Computed values

[r²SCAN] Zr2Ti3Co4 (P2_1/c, no. 14): Zr 4d PDOS at EF (states/eV/Zr atom) = 0.83, Ti 3d PDOS at EF (states/eV/Ti atom) = 0.81, Co 3d PDOS at EF (states/eV/Co atom) = 0.46
[r²SCAN] CaMg2Zn2Sn2 (R-3m, no. 166): Ca 3d PDOS at EF (states/eV/Ca atom) = 0.29, Zn 3d PDOS at EF (states/eV/Zn atom) = 0.005, Sn 5s PDOS at EF (states/eV/Sn atom) = 0.009, Sn 5p PDOS at EF (states/eV/Sn atom) = 0.15
[r²SCAN] YGaAl (Pnma, no. 62): Y 4d PDOS at EF (states/eV/Y atom) = 1.05, Ga 4s PDOS at EF (states/eV/Ga atom) = 0.019, Ga 4p PDOS at EF (states/eV/Ga atom) = 0.19, Al 3p PDOS at EF (states/eV/Al atom) = 0.31
[r²SCAN] ScRh2Sn (P4/mmm): Sc 3d PDOS at EF (states/eV/Sc atom) = 0.33, Rh 4d PDOS at EF (states/eV/Rh atom) = 0.36, Sn 5s PDOS at EF (states/eV/Sn atom) = 0.095, Sn 5p PDOS at EF (states/eV/Sn atom) = 0.23
[r²SCAN] Pt2AuB2 (I4/mmm, no. 139): Pt 5d PDOS at EF (states/eV/Pt atom) = 0.15, Au 5d PDOS at EF (states/eV/Au atom) = 0.062, B 2p PDOS at EF (states/eV/B atom) = 0.15
[r²SCAN] CaScP (I4/mmm): Ca 3d PDOS at EF (states/eV/Ca atom) = 0.46, Sc 3d PDOS at EF (states/eV/Sc atom) = 0.82, P 3p PDOS at EF (states/eV/P atom) = 0.044
[r²SCAN] YRuPdSi2 (I-4m2, no. 119): Y 4d PDOS at EF (states/eV/Y atom) = 0.71, Ru 4d PDOS at EF (states/eV/Ru atom) = 0.69, Pd 4d PDOS at EF (states/eV/Pd atom) = 0.20, Si 3p PDOS at EF (states/eV/Si atom) = 0.25
[r²SCAN+U] Ba4Fe3O10 (I4/mmm, no. 139): Ba 5d PDOS at EF (states/eV/Ba atom) = 0.004, Fe 3d PDOS at EF (states/eV/Fe atom) = 0.11, O 2p PDOS at EF (states/eV/O atom) = 0.16
[r²SCAN] Hf2ZnIn (P4/mmm, no. 123): Hf 5d PDOS at EF (states/eV/Hf atom) = 1.11, Zn 3d PDOS at EF (states/eV/Zn atom) = 0.012, In 5s PDOS at EF (states/eV/In atom) = 0.006, In 5p PDOS at EF (states/eV/In atom) = 0.28
[r²SCAN] NbFeAl2 (P4/mmm, no. 123): Nb 4d PDOS at EF (states/eV/Nb atom) = 0.62, Fe 3d PDOS at EF (states/eV/Fe atom) = 0.98, Al 3p PDOS at EF (states/eV/Al atom) = 0.10
[r²SCAN] Nb2Ga3 (Fdd2, no. 43): Nb 4d PDOS at EF (states/eV/Nb atom) = 0.91, Ga 4s PDOS at EF (states/eV/Ga atom) = 0.014, Ga 4p PDOS at EF (states/eV/Ga atom) = 0.12
[r²SCAN] ScFeCoSi2 (I-4m2): Sc 3d PDOS at EF (states/eV/Sc atom) = 0.49, Fe 3d PDOS at EF (states/eV/Fe atom) = 0.76, Co 3d PDOS at EF (states/eV/Co atom) = 0.41, Si 3p PDOS at EF (states/eV/Si atom) = 0.12
[r²SCAN+rVV10] NbRuTe (R-3m, no. 166): Ru 4d PDOS at EF (states/eV/Ru atom) = 0.44, Nb 4d PDOS at EF (states/eV/Nb atom) = 0.70, Te 5s PDOS at EF (states/eV/Te atom) = 0.015, Te 5p PDOS at EF (states/eV/Te atom) = 0.49
[r²SCAN] LaMgAgGe2 (I-4m2, no. 119): La 5d PDOS at EF (states/eV/La atom) = 1.19, La 4f PDOS at EF (states/eV/La atom) = 0.17, Ag 4d PDOS at EF (states/eV/Ag atom) = 0.11, Ge 4s PDOS at EF (states/eV/Ge atom) = 0.11, Ge 4p PDOS at EF (states/eV/Ge atom) = 0.39
[r²SCAN] Sr2Ta2O5N (P4/mmm, no. 123): Sr 4d PDOS at EF (states/eV/Sr atom) = 0.046, Ta 5d PDOS at EF (states/eV/Ta atom) = 0.78, O 2p PDOS at EF (states/eV/O atom) = 0.032, N 2p PDOS at EF (states/eV/N atom) = 0.015
[r²SCAN] Sc2Co2Ge (C2/c, no. 15): Sc 3d PDOS at EF (states/eV/Sc atom) = 0.38, Co 3d PDOS at EF (states/eV/Co atom) = 0.34, Ge 4s PDOS at EF (states/eV/Ge atom) = 0.014, Ge 4p PDOS at EF (states/eV/Ge atom) = 0.20